First-principles data

| Compound | Space group | System | Functional | Result |
|---|---|---|---|---|
| InP | - | +2% biaxial (110) strain at constant perpendicular cell length | LDA+SOC | strain energy per atom 10.03 meV/atom; average in-plane normal stress (+ tensile, − compressive) 3.108 GPa |
| Cd4Zn3S6Se | R3m | +1% biaxial strain in the (0001) plane, other dimensions held | r2SCAN meta-GGA | strain energy per atom 2.019 meV/atom; average in-plane normal stress (+ tensile, − compressive) 1.357 GPa |
| γ-GaSe | - | +0.8% axial strain in the [1-100] direction | MACE-MPA-0+D3(BJ) (machine-learned potential) | strain energy per atom 0.384 meV/atom; uniaxial stress (tension positive) 0.625 GPa |
| Be4Se3O | P-43m | +2% uniaxial strain along [110], other dimensions held | DFT (PBEsol) | strain energy per atom 3.199 meV/atom; uniaxial stress (tension positive) 3.666 GPa |
| hexagonal diamond Si | #194 | shear strain of +1.5% between the [1-100] and [0001] directions | PET-MAD-S 1.6 (machine-learned potential) | strain energy per atom 0.630 meV/atom; shear stress 0.682 GPa |
| MgScNO | #123 | +2.4% axial strain in the [001] direction | WC | strain energy per atom 5.255 meV/atom; uniaxial stress (tension positive) 6.196 GPa |
| K2NiF4-type Ba2ZrO4 | - | -1% axial strain in the [100] direction | vdW-DF | strain energy per atom 0.979 meV/atom; uniaxial stress (tension positive) -1.778 GPa |
| Ga2CS | #122 | biaxially strained by -1.2% in the (100) plane | DFT-LDA | strain energy per atom 2.717 meV/atom; average in-plane normal stress (+ tensile, − compressive) -2.298 GPa |
| MgYIr2Ga2 | #164 | +2% biaxial (0001) strain at constant perpendicular cell length | MACE-MPA-0 (machine-learned potential) | strain energy per atom 12.68 meV/atom; average in-plane normal stress (+ tensile, − compressive) 5.434 GPa |
| Be2Hg2STe3 | #25 | biaxially strained by -2% in the (001) plane | PET-OMAD-S+D3(BJ) (machine-learned potential) | strain energy per atom 3.987 meV/atom; average in-plane normal stress (+ tensile, − compressive) -1.351 GPa |
| In4GeS3 | #139 | -1% axial strain in the [100] direction | PET-OMat-S (machine-learned potential) | strain energy per atom 0.634 meV/atom; uniaxial stress (tension positive) -0.908 GPa |
| Ti2Ni | #139 | +2.4% biaxial (001) strain at constant perpendicular cell length | PET-OMAD-S (machine-learned potential) | strain energy per atom 15.09 meV/atom; average in-plane normal stress (+ tensile, − compressive) 6.828 GPa |